Simulation summary

We ran r2SCAN+U ΔSCF, scaled to measurement on Sr2PO4I [#14] and found that its estimated E_abs (Ce³⁺, lowest 4f→5d) is 3.80 eV.